Computed values

hexagonal intermetallic LaIr2Ga3 (#191) was studied in r2SCAN, where its E_f equals -0.63 eV per atom.